{"formula": "LaRu2B2", "sg": "I4/mmm", "xc": "r²SCAN", "energy of formation [eV per atom]": -0.5}
{"formula": "C₁₄H₁₃AgN₂O₁₀", "sg": "P1̄, #2", "xc": "r2SCAN+rVV10", "energy of formation [eV per atom]": -0.6}
{"formula": "Ir₂MoMg", "sg": "P4/mmm, #123", "xc": "r²SCAN", "energy of formation [eV per atom]": -0.4}
{"formula": "Ru₂MnLa₂", "sg": "Immm, #71", "xc": "r²SCAN", "energy of formation [eV per atom]": -0.2}
{"formula": "Sr₆As₂PCl₃", "sg": "C2/m, #12", "xc": "r2SCAN+rVV10", "energy of formation [eV per atom]": -2.0}
{"formula": "Ti2Pd3Cu2", "sg": "C2/m", "xc": "r²SCAN", "energy of formation [eV per atom]": -0.4}
{"formula": "ZnIrHfSc", "sg": "F4̄3m, #216", "xc": "r²SCAN", "energy of formation [eV per atom]": -0.7}
{"formula": "BaPtIn5", "sg": "P4/mmm", "xc": "r²SCAN", "energy of formation [eV per atom]": -0.5}
{"formula": "Pd₄RhFe₅", "sg": "P4/mmm, #123", "xc": "r²SCAN", "energy of formation [eV per atom]": -0.1}
{"formula": "K2AgYBr6", "sg": "P21/c", "xc": "r2SCAN+rVV10", "energy of formation [eV per atom]": -1.8}
{"formula": "CuNbGe", "sg": "P4/nmm, #129", "xc": "r²SCAN", "energy of formation [eV per atom]": -0.3}
{"formula": "Pa₂CeNa₃Te₆", "sg": "C2/m, #12", "xc": "r2SCAN+rVV10", "energy of formation [eV per atom]": -1.2}
{"formula": "InTlF₄", "sg": "C2/c, #15", "xc": "r²SCAN", "energy of formation [eV per atom]": -2.6}
{"formula": "ZnAu₃Ni", "sg": "Cmcm, #63", "xc": "r²SCAN", "energy of formation [eV per atom]": -0.1}
{"formula": "UO2I", "sg": "Cmcm", "xc": "r2SCAN+rVV10", "energy of formation [eV per atom]": -2.8}
{"formula": "AlGaMgF₆", "sg": "P312, #149", "xc": "r²SCAN", "energy of formation [eV per atom]": -3.3}